Simulation summary

compound	space group	method	result
La2Pd3Sb	P63/mmc	r2SCAN	permittivity at 633 nm (ε1) 6.5; permittivity at 633 nm (ε2) 28
TiMn2	P63/mmc	r2SCAN	unscreened plasma energy of free electrons 2.01 eV; lowest plasmon 16.82 eV; sunlight absorbed by an opaque piece 42 %; daylight through a 10 nm film 19 %; mean interband ε2 from 800 to 2500 nm 42
cubic Ca-Y-Ni compound CaYNi₄	No. 216	r2SCAN	interband ε2 (0.5 eV) 48; interband ε2 (0.75 eV) 61; interband ε2 (1 eV) 58; interband ε2 (1.25 eV) 31; interband ε2 (1.5 eV) 30; interband ε2 (2 eV) 16
cubic barium aluminum uranium oxide Ba₂AlUO₆	No. 225	r2SCAN+U	formation energy -3.4 eV/atom